DFT results

Formula  Space group  Case  Method  Remark  Result
amorphous In-Ga-Zn oxide (In:Ga:Zn = 1:1:4)  -  Zn atom (neighbours O at 1.98, 1.98 and 1.99 Å; H at 1.59 Å; nearest metal Zn at 2.95 Å; 1.59 Å from the defect) at an O vacancy holding one H (charge -1; as H on metal; the missing O was bonded to 1 Ga and 2 Zn; nearest metals Zn at 1.4 Å, Ga at 1.8 Å, Zn at 2.0 Å, Zn at 3.4 Å and In at 3.6 Å)  LAK on r2SCAN geometries  such values missed their lab check; a learned potential made the glass; it may ionize in a larger cell; metals trap two of the electrons, and in HSE06 such forms are almost never as stable as charge +1  quadrupole coupling C_Q of ⁶⁷Zn -18.6 MHz; field-gradient asymmetry η 0.69
α-quartz SiO₂  P3₂21, #154  Mg_Si–Ga_Si pair, charge 0, spin 1/2, about C1 symmetry, nucleus: Ga with 4 O at 1.74 to 2.21 Å, part of the defect, 3.55 Å from the atom with the most spin  DD-PBE0 on HSE06 geometries  -  quadrupole coupling eQVzz/h of ⁶⁹Ga 74.2 MHz; net spin on the atom (in its Voronoi cell) 0.000 electrons
the reaction CH3CH2CH2CH3* → CH3CH2CH2CH2* + H* on Si-terminated HfSi(210) (axes b < c < a)  -  -  harmonic transition-state theory on optB88-vdW//rev-vdW-DF2  the same calculation in rev-vdW-DF2 missed its lab check on barriers  log10 of the forward rate constant in s⁻¹ (200 °C) 2.0; log10 of the forward rate constant in s⁻¹ (300 °C) 3.8; log10 of the forward rate constant in s⁻¹ (400 °C) 5.0; log10 of the backward rate constant in s⁻¹ (300 °C, per site at unit coverages) 9.3; log10 of the reaction probability per collision from the gas (300 °C) -7.1
clean monoclinic ZrO₂(-111) slab  -  C atom (bonded to O and Co; one of 5 alike) of intact adsorbed dicobalt hexacarbonyl tert-butylacetylene, coverage = 0.75/nm2  r2SCAN ΔSCF on r2SCAN+rVV10 geometries  not checked against measurements; at best metastable, as a reacted form is lower; less sure, as electrons probably drifted into a level that the hole pulls down  core-level C 1s binding-energy shift (relative to C bonded to O and Co in gaseous CCTBA, a mean over 6 such atoms) -1.19 eV; final-state (screening) part of the C 1s shift (relative to C bonded to O and Co in gaseous CCTBA, a mean over 6 such atoms) -0.99 eV
otherwise clean GaAs(001)-β2(2×4) surface  -  reaction C(CH3)3* → H* + CH2C(CH3)2(g) (β-hydride elimination; the group's β H atom goes to the As atom that bore the alkyl) at the two atoms of one dimer (As-C(CH3)3 and bare As), upper dimer, 2.55 nm² supercell  RPBE//r2SCAN+rVV10  not checked against measurements; other bonds change too; the surface rearranged as it relaxed  reaction energy (to the separated products) 0.64 eV; reaction energy (to the adsorbed products, before desorption) 0.82 eV; desorption energy of the gaseous product -0.18 eV
amorphous In-Ga-Zn oxide (In:Ga:Zn = 1:3:6)  -  O atom (bonded to 2 Ga and 1 Zn; 2.61 Å from the defect) at an O vacancy (charge +2; the missing O was bonded to 2 Ga and 1 Zn; nearest metals Ga at 2.0 Å, Zn at 2.5 Å, Zn at 3.1 Å, Ga at 3.2 Å and Zn at 3.4 Å)  r2SCAN meta-GGA  not checked against measurements; a learned potential made the glass; includes a lasting rearrangement of the glass; without the cell's charged background, about 0.2 eV higher per unit of positive charge; with the core hole its sign may differ  initial-state O 1s binding-energy shift (relative to its element's mean in the defect-free film) 0.61 eV; initial-state O 1s binding-energy shift (relative to the same atom without the defect) 0.43 eV
baddeleyite-type HfO₂  -  In_Hf–F_O pair, 3-fold Hf-coordinated O site, mean distance 2.08 Å, total magnetic moment 1 μB for q = -1 and 0 μB for q = -2  DD-r2SCAN  one charge is never the lowest (negative U); it has rearranged away from the named sites; one vibration describes it poorly; from an extrapolated curve; such values missed their lab check  Huang Rhys factor (charge -2, from the geometry of charge -1) 62
the gas-phase oxidative addition NiCl2 + N2H4 → Ni(NH2)2Cl2  -  -  PBE0-D3(BJ)//ωB97X-D3(BJ)  the same calculation in ωB97M-V missed its lab check on activation energies; spin-contaminated  transition-state enthalpy at 298 K (relative to the separated reactants, triplet path, step 2 of 2) 82.4 kJ/mol
bare In0.5Ga0.5As(110)  -  recoil ejection of Ga from the surface, kick 50° from the outward normal at a random open azimuth to the Ga atom, which has 3 Ga-As bonds to the surface and lies 0.84 Å below the highest atom, 1.46 nm² cell at 0 K  r2SCAN meta-GGA  -  mean length of its Ga-As bonds to the surface (before the kick) 2.43 Å; Bader charge of the kicked Ga (before the kick) 0.64 e; mean Bader charge of the As bonded to it (before the kick) -0.67 e
Al(N(CH₃)₂)Cl₂ adsorbed on Al/Ru-terminated RuAl(110)  -  -  optB88-vdW//rev-vdW-DF2  the same calculation in rev-vdW-DF2 missed its lab check on binding energies  harmonic free energy of adsorption at 10 Pa (200 °C) -1.26 eV; harmonic free energy of adsorption at 10 Pa (300 °C) -0.96 eV; harmonic free energy of adsorption at 10 Pa (400 °C) -0.67 eV
shorted ferroelectric capacitor with P4mm PbZr₀.₅Ti₀.₅O₃(001) meeting the terminal Rh plane of RhAl(001) at both interfaces  -  17 cation planes thick, ending in (Zr,Ti)O2, ordered alloy, CsCl-type RhAl strained to fit the film, abrupt single-domain model  r2SCAN+rVV10  this method missed its lab check; the electrode is strained by up to 5.2%; carriers spilled into the film in r2SCAN+rVV10, so barriers and fields reflect a pinned band edge, not the interface; includes any change in the interface's bonding  change in the electron barrier on polarization switching (pointing away from the electrode minus toward it) 1.47 eV; effective screening length 0.091 Å
[Co(NO₃)(H₂O)₅]2+ = [Co(NO₃)(OH)(H₂O)₄]+ + H+ (aqueous)  -  ligand, in any protonation state: nitrate  PBE0-D3(BJ)/SMD//B3LYP-D4 with no outer waters and a literature proton hydration energy  the same calculation in ωB97M-V/SMD missed its lab check; the method's mean absolute error on like measurements is 4.1 log units; a closed shell was kept, though an open one is lower  pKa at 25 °C -1.2
bare Ge(111), with adatoms and rest atoms (2×2)  -  etch step SF4(g) → F (on 1 Ge) + SF3 (on 1 Ge) (SF4 breaking its S-F bond), 1.66 nm² surface cell  rev-vdW-DF2//r2SCAN+rVV10  not checked against measurements  adsorption energy before reaction (negative if bound) -0.44 eV; reaction energy (from the separated reactants to the product) -2.06 eV
rhombohedral LaAlO₃  -  V_La–N_O pair, energetically preferred configuration in each charge state  HSE06 hybrid DFT  rough, as the host's stress is far from linear; the supercell may bias an open shell's anisotropy; its two charges lie on unlike sites or axes; not checked against measurements  transition level above the valence band top at a hydrostatic volume change of -1.5% (+1/-3) 2.021 eV; transition level above the valence band top at a hydrostatic volume change of +1.5% (+1/-3) 2.024 eV; transition level above the valence band top at +2% biaxial strain in the (001) plane (+1/-3) 1.957 eV; transition level above the valence band top at -1% strain under uniaxial stress along [100] in the most favourable orientation (+1/-3) 1.945 eV
InGaZnO4  R3m  cleavage on the (0001) plane, cation-ordered R3m structure, cut between atomic planes 1.96 Å apart, with O outermost on one side and Ga and O on the other  r2SCAN meta-GGA  may depend on the slab's thickness  largest atomic magnetic moment (rigidly separated, far apart) 0.33 μB
wurtzite AlN  P63mc  Hf on Al's site next to interstitial H, charge -1, spin 1/2, about C1 symmetry, nucleus: Al with 4 N at 1.87 to 1.90 Å, 5.38 Å from the atom with the most spin  PBEsol on HSE06 geometries  -  quadrupole coupling eQVzz/h of ²⁷Al 2.32 MHz; net spin on the atom (in its Voronoi cell) 0.010 electrons